Calculated properties

Q: What does vdW-DF-cx give for NbRuCoAg [Pmmm] (remark: doubtful: it includes the strain energy of another functional's geometry)?
A: The enthalpy of formation is 0.1 eV/atom.

Task: estimate the HSE12s result for Sr incorporated on the Nb sublattice in α-NbPd3 (1 of 9 replaced).
Answer: average DOS within approximately ±0.4 eV of the Fermi level 0.343 states/eV per atom